Simulation summary

Formula; Case; Functional; Remark; Result
loss of one Br atom from adsorbed CH3Br to the surface, forming CH3* and Br*, on Si-terminated TiSi2 (C54) (111); -; harmonic transition-state theory on r2SCAN+rVV10//rev-vdW-DF2; the same calculation in rev-vdW-DF2 missed its lab check on barriers; "log10 of the forward rate constant in s⁻¹ (200 °C) 3.7; log10 of the forward rate constant in s⁻¹ (300 °C) 5.3; log10 of the forward rate constant in s⁻¹ (400 °C) 6.4; log10 of the backward rate constant in s⁻¹ (300 °C, per site at unit coverages) -6.4; log10 of the reaction probability per collision from the gas (300 °C) -6.5"
reaction Mo(CH2CHCH2)Cp(CO)2* + H* → Mo(CH2CHCH2)(CO)2* + CpH* on Mo(110) precovered with 4.6 H per nm²; slab area 1.75 × 10⁻¹⁴ cm² per cell; harmonic transition-state theory on optB88-vdW//rev-vdW-DF2; "the same calculation in rev-vdW-DF2 missed its lab check on clean surfaces' barriers; a bond is so stretched that an adsorbate may be little more than its pieces; an adsorbed state may be short-lived; the barrier may be far too high, as the path may not begin at the reactant's lowest pose; the barrier may be too low, as DFT didn't follow the whole path; DFT didn't follow the whole path; may be too fast, as any rise to the separated fragments isn't counted"; "log10 of the forward rate constant in s⁻¹ (200 °C, per site at unit coverages) -17.6; log10 of the forward rate constant in s⁻¹ (300 °C, per site at unit coverages) -12.2; log10 of the forward rate constant in s⁻¹ (400 °C, per site at unit coverages) -8.4"
CO2(ads) → CO(ads) + O(ads) on the Rh(211) surface; -; harmonic transition-state theory on optB88-vdW//rev-vdW-DF2; the same calculation in rev-vdW-DF2 missed its lab check on barriers; "log10 of the forward rate constant in s⁻¹ (200 °C) 7.1; log10 of the forward rate constant in s⁻¹ (300 °C) 8.2; log10 of the forward rate constant in s⁻¹ (400 °C) 8.9; log10 of the backward rate constant in s⁻¹ (300 °C, per site at unit coverages) 0.7; log10 of the reaction probability per collision from the gas (300 °C) -3.0"
the reaction Ir(CH2CHCH2)3* + O* → Ir(CH2CHCH2)2(CH2CCH2)* + OH* on Ir(211); -; harmonic transition-state theory on RPBE//rev-vdW-DF2; a much lower path may exist; "log10 of the forward rate constant in s⁻¹ (200 °C, per site at unit coverages) -16.7; log10 of the forward rate constant in s⁻¹ (300 °C, per site at unit coverages) -11.5; log10 of the forward rate constant in s⁻¹ (400 °C, per site at unit coverages) -7.9; log10 of the backward rate constant in s⁻¹ (300 °C, per site at unit coverages) -17.0"
the reaction Al(CH3)F2* → Al(CH3)F* + F* on Ru(0001); -; harmonic transition-state theory on optB88-vdW//rev-vdW-DF2; the same calculation in rev-vdW-DF2 missed its lab check on barriers; "log10 of the forward rate constant in s⁻¹ (200 °C) 3.1; log10 of the forward rate constant in s⁻¹ (300 °C) 5.0; log10 of the forward rate constant in s⁻¹ (400 °C) 6.2; log10 of the backward rate constant in s⁻¹ (300 °C, per site at unit coverages) 11.6; log10 of the reaction probability per collision from the gas (300 °C) -0.2"
the reaction TiH(NH2)F* → TiH(NH2)* + F* on N/Ti-terminated TiN(100); -; harmonic transition-state theory on optB88-vdW//rev-vdW-DF2; the same calculation in rev-vdW-DF2 missed its lab check on barriers; "log10 of the forward rate constant in s⁻¹ (200 °C) -4.1; log10 of the forward rate constant in s⁻¹ (300 °C) -1.2; log10 of the forward rate constant in s⁻¹ (400 °C) 0.8; log10 of the backward rate constant in s⁻¹ (300 °C, per site at unit coverages) 7.1"
CHCHC(ads) → CCHC(ads) + H(ads) on the Co(0001) surface; -; harmonic transition-state theory on RPBE//rev-vdW-DF2; -; "log10 of the forward rate constant in s⁻¹ (200 °C) 6.5; log10 of the forward rate constant in s⁻¹ (300 °C) 7.7; log10 of the forward rate constant in s⁻¹ (400 °C) 8.6; log10 of the backward rate constant in s⁻¹ (300 °C, per site at unit coverages) 8.5"
the reaction CHNH* → HCN* + H* on Mo/Si-terminated tetragonal MoSi2(110); -; harmonic transition-state theory on RPBE//rev-vdW-DF2; -; "log10 of the forward rate constant in s⁻¹ (200 °C) 1.1; log10 of the forward rate constant in s⁻¹ (300 °C) 3.3; log10 of the forward rate constant in s⁻¹ (400 °C) 4.8; log10 of the backward rate constant in s⁻¹ (300 °C, per site at unit coverages) 4.2"
reaction H2* → 2 H* on Ni/Si-terminated NiSi(111) precovered with 2.6 Si per nm²; slab area 1.16 × 10⁻¹⁴ cm² per cell; harmonic transition-state theory on r2SCAN+rVV10//rev-vdW-DF2; the same calculation in rev-vdW-DF2 missed its lab check on clean surfaces' barriers; "log10 of the forward rate constant in s⁻¹ (200 °C) 5.4; log10 of the forward rate constant in s⁻¹ (300 °C) 6.0; log10 of the forward rate constant in s⁻¹ (400 °C) 6.4; log10 of the backward rate constant in s⁻¹ (300 °C, per site at unit coverages) 2.7; log10 of the reaction probability per collision from the gas (300 °C) -5.0"
Mo((CH3)3CNH)(NH)* dissociation to Mo(NH)* + (CH3)3CNH* on β-Mo2N(001) (Mo/N-terminated); -; harmonic transition-state theory on rev-vdW-DF2; "this method missed its lab check on barriers; no saddle was found on the path"; "log10 of the forward rate constant in s⁻¹ (200 °C) 1.5; log10 of the forward rate constant in s⁻¹ (300 °C) 3.7; log10 of the forward rate constant in s⁻¹ (400 °C) 5.3"
Al–Br bond cleavage in Al(CH3CH(CH2)CH3)3Br* to give Al(CH3CH(CH2)CH3)3* and Br* on the Al-terminated (110) surface of Al3Ta; -; harmonic transition-state theory on RPBE//rev-vdW-DF2; -; "log10 of the forward rate constant in s⁻¹ (200 °C) 8.8; log10 of the forward rate constant in s⁻¹ (300 °C) 9.5; log10 of the forward rate constant in s⁻¹ (400 °C) 10.0; log10 of the backward rate constant in s⁻¹ (300 °C, per site at unit coverages) 12.3"
splitting of Al(CH3)2Cl* into Al(CH3)Cl* + CH3* on the mixed aluminum/cobalt-terminated CoAl(110) surface; -; harmonic transition-state theory on rev-vdW-DF2; "this method missed its lab check on barriers; it probably has a faster way to split"; "log10 of the forward rate constant in s⁻¹ (200 °C) 9.9; log10 of the forward rate constant in s⁻¹ (300 °C) 10.2; log10 of the forward rate constant in s⁻¹ (400 °C) 10.5; log10 of the backward rate constant in s⁻¹ (300 °C, per site at unit coverages) 4.9; log10 of the reaction probability per collision from the gas (300 °C) 0.0"